Calculated properties

| Compound | Symmetry | System | Functional | Remark | Result |
|---|---|---|---|---|---|
| CH₃NC(CH₃)NC* dissociation to CH₂NC(CH₃)NC* + H* at the (10-15) surface of ruthenium | - | - | optB88-vdW//rev-vdW-DF2 | not checked against measurements | reaction energy (each species adsorbed separately) -0.33 eV |
| SiMe3(NHSiMe3) adsorbed on hydroxylated α-Al2O3(0001), with 15.3 bridging OH per nm² | - | coverage 0.73 per nm², intact | r2SCAN+rVV10 | not checked against measurements | adsorption energy (negative if bound) -0.80 eV |
| InGaZnO₄ in the amorphous phase | - | O atom (bonded to 2 In and 1 Zn; 3.62 Å from the defect) at an O vacancy (charge 0; the missing O was bonded to 3 In and 1 Ga; nearest metals Ga at 1.8 Å, In at 2.0 Å, In at 2.3 Å, In at 2.6 Å and Ga at 3.6 Å) | r²SCAN | such values missed their lab check; a learned potential made the glass; it may ionize in a larger cell | quadrupole coupling C_Q of ¹⁷O 3.89 MHz; field-gradient asymmetry η 0.66 |
| fluorine-functionalized amorphous SiO₂ at a coverage of 4.1 F/nm² | - | MoCl5 adsorbed, 1.45 nm² supercell, gas pressure 10 Pa | transition-state theory on rev-vdW-DF2//r2SCAN+rVV10 | not checked against measurements; one patch of a glass that a learned potential made; the slab has a lower form | log10 of the equilibrium fractional coverage by the intact molecule, ignoring reactions (250 °C) -9.1 |
| gas-phase elimination of an atomic chlorine anion from TiCl₃(NH₂)⁻ to leave TiCl₂(NH₂) | - | - | ωB97M-V//ωB97X-D3(BJ) | not checked against measurements; unsure, as CCSD(T) disagrees | dissociation energy at 0 K 2.66 eV |
| the reaction BH2OH* → BHOH* + H* on W(110) | - | - | harmonic transition-state theory on r2SCAN+rVV10//rev-vdW-DF2 | the same calculation in rev-vdW-DF2 missed its lab check on barriers | log10 of the forward rate constant in s⁻¹ (200 °C) 10.9; log10 of the forward rate constant in s⁻¹ (300 °C) 11.4; log10 of the forward rate constant in s⁻¹ (400 °C) 11.8; log10 of the backward rate constant in s⁻¹ (300 °C, per site at unit coverages) 8.0; log10 of the reaction probability per collision from the gas (300 °C) 0.0 |
| Cu3AsSe4 | I-42m | r2SCAN structure | LAK + Boltzmann transport with a constant mean free path | not checked against measurements | transverse orbital magnetoresistance Δρ/ρ (averaged over three axes, with field times mean free path at 100 T nm) 2.5 %; transverse orbital magnetoresistance Δρ/ρ (averaged over three axes, with field times mean free path at 1000 T nm) 88 %; longitudinal orbital magnetoresistance Δρ/ρ (averaged over three axes, with field times mean free path at 100 T nm) 1.9 %; longitudinal orbital magnetoresistance Δρ/ρ (averaged over three axes, with field times mean free path at 1000 T nm) 27 % |
| beta-Ga2O3 | C2/m | As on O's site, charge 0, spin 1/2, on the O site with 3 Ga at a mean 1.91 Å, about Cs symmetry, nucleus: Ga with 3 O at 1.83 to 1.84 Å and 1 As at 2.26 Å, 2.26 Å from the atom with the most spin | r2SCAN on HSE06 geometries | this charge is never the stable one; the isotropic part lacks core polarization; in a test radical the isotropic part was over 25% off the all-electron value | isotropic ⁶⁹Ga hyperfine coupling a -61.6 MHz; axial ⁶⁹Ga hyperfine coupling b (A∥ = a + 2b) 3.59 MHz |
| 4H-SiC | P63mc | Cl on C's site next to interstitial H, 4H polytype, charge 0, Cs symmetry | r²SCAN | - | bond length H-Si (at the defect) 1.480 Å; net spin moment 0 μB |
| gas-phase reaction NiCl2(cod) → NiCl(cod) + Cl | - | cod: 1,5-cyclooctadiene | a collision-limit estimate on PBE0-D3(BJ) | not checked against measurements; a ground state's spin is unsure | log10 of an upper bound on the high-pressure rate constant in s⁻¹ (200 °C) -11.8; log10 of an upper bound on the high-pressure rate constant in s⁻¹ (300 °C) -6.9; log10 of an upper bound on the high-pressure rate constant in s⁻¹ (400 °C) -3.4 |
| fluorine at the Σ13 (431)[-111] symmetric tilt boundary of body-centered cubic Mo | - | 1.01 nm² per solute atom | r²SCAN | only its sign was checked against measurements | Rice-Wang change in the work of separation per solute atom (negative if embrittling) (solute left where the cleavage finds it) -2.92 eV; change in the work of separation per area (solute left where the cleavage finds it) -0.46 J/m² |
| otherwise H-passivated (110) surface of Si | - | band of the Si-H stretch of SiH bonded to Si (one mode per cell) at the reacting site after the step SiH2CH3* → SiH* + CH4(g) (at two bonded surface atoms (Si-SiH2CH3 and Si-H)), 1.3 nm² surface cell | r2SCAN+rVV10 | not checked against measurements; this method's intensities are noisy on Si and Ge, and weak ones by twofold or more; the product may have lower forms | infrared intensity (per cell, field normal to the surface) 4.8 km/mol |
| AlN (aluminium nitride) | - | N on the Al site, charge -3, spin 1/2, about C1 symmetry, nucleus: N with 4 Al at 1.80 to 2.10 Å, 2.83 Å from the atom with the most spin | HSE | - | net p spin on the atom (in its PAW sphere) 0.012 electrons |
| hydrogen at the coincidence-lattice interface of iridium (111) with the (0001) face of β-phase Si₃N₄ | - | one impurity atom per 1.60 nm², near-coincidence match of 25:3 surface cells, in-plane rotation 30°, misfit accommodated by straining Si₃N₄ 3.2% and 3.2% | r²SCAN | not checked against measurements; an idealized interface, with no sites tried inside the Si3N4 | free-surface segregation energy from an interstitial site in bulk Ir (negative if bound) (solute on the Ir fracture surface) -1.61 eV |
| reconstructed fluorinated monoclinic HfO₂(-111) surface bearing F, after replacement of 3.1 O atoms per nm² with 2 F each | - | reaction O(surface) + F2(g) → 2 F(surface) + 1/2 O2(g), 1.31 nm² supercell | HSE06//r2SCAN+rVV10 | not checked against measurements; a rebuilt layer, which a real surface needn't reach | mean reaction energy (from zero up to this coverage) -4.42 eV |
| wurtzite-type GaN with yttrium substituted on 33.3% of the cation sites | - | (0001)-oriented film at -1% epitaxial strain, biaxial, one Ga₃₂Y₁₆N₄₈ special quasirandom structure, uniform switching through the hexagonal layered (h-BN-type) phase | r2SCAN+rVV10 | - | spontaneous polarization (half the charge switched along c) 111.6 μC/cm²; mean travel of the anions relative to the cations 1.230 Å; effective charge of an anion over its travel -2.97 e |